Calculated properties

[optB88-vdW//r²SCAN+rVV10] amorphous HfO2 with 6.7 OH/nm², HCOOH adsorbed, A = 1.19 nm² per cell (remark: not checked against measurements; one patch of a glass that a learned potential made): molecular adsorption energy (negative if bound) = -1.17 eV
[HSE06-D3(BJ)//r²SCAN+rVV10] amorphous Al2O3 with 7.2 OH/nm², MoOCl4 adsorbed on a full inhibitor layer of ethanol (bound by EtOH + OH* → C2H5O* + H2O; 5.4 per nm²), A = 1.11 nm² per cell (remark: not checked against measurements; one patch of a glass that a learned potential made; the slab has a lower form): molecular adsorption energy (negative if bound) = -0.52 eV
[rev-vdW-DF2//r²SCAN+rVV10] clean Cu(111), 1-hexene adsorbed, A = 0.88 nm² per cell (remark: this method missed its lab check on desorption): molecular adsorption energy (negative if bound) = -0.65 eV
[optB88-vdW//r²SCAN+rVV10] clean W(110), HfI4 adsorbed on a full inhibitor layer of butylphosphonic acid (bound by BuPO3H2 → PC4H10O3* + ½ H2; 5.4 per nm²), less one molecule per cell,, A = 1.48 nm² per cell (remark: not checked against measurements; the reference layer relaxed to a lower form): molecular adsorption energy (negative if bound) = -0.77 eV
[HSE06-D3(BJ)//r²SCAN+rVV10] methyl-modified amorphous SiO2 (SiOCH surrogate, 2.8 Si-CH3 and 1.4 OH groups/nm²) with O-H* converted to O-MoOCl3* by MoOCl4 through HCl elimination, H2 adsorbed, A = 1.45 nm² per cell (remark: not checked against measurements; one patch of a glass that a learned potential made; the reference surface relaxed to a lower form; the slab may have a lower form): molecular adsorption energy (negative if bound) = -0.10 eV
[r²SCAN+rVV10] bare TiN(100), tricarbonyl(2,3-dimethylbutadiene)ruthenium adsorbed, 1.16 nm² cell (remark: not checked against measurements): molecular adsorption energy (negative if bound) = -1.79 eV
[r²SCAN+rVV10] bare Ru(0001), tricarbonyl(1,3-cyclohexadiene)ruthenium adsorbed on a full inhibitor layer of bis(dimethylamino)dimethylsilane (bound by SiMe2(NMe2)2 → SiC6H17N2* + ½ H2; 1.9 per nm²), 1.57 nm² cell (remark: not checked against measurements; it binds more strongly between the inhibitors): molecular adsorption energy (negative if bound) = -0.59 eV
[optB88-vdW//r²SCAN+rVV10] clean Mo(110), MoO2Cl2 adsorbed on a full inhibitor layer of benzenethiol (bound by PhSH → C6H5* + S* + ½ H2; 2.0 per nm²), less one molecule per cell,, A = 1.54 nm² per cell (remark: not checked against measurements): molecular adsorption energy (negative if bound) = -4.67 eV
[r²SCAN+rVV10] a-Si3N4 surface bearing 4.3 NH2 groups and 4.3 NH groups per nm², bis(ethylcyclopentadienyl)ruthenium adsorbed on a full inhibitor layer of CF3COOH (bound by CF3COOH + NH2* → C2O2F3* + NH3; 3.4 per nm²), A = 1.16 nm² per cell (remark: not checked against measurements; one patch of a glass that a learned potential made; the slab has a lower form): molecular adsorption energy (negative if bound) = -0.79 eV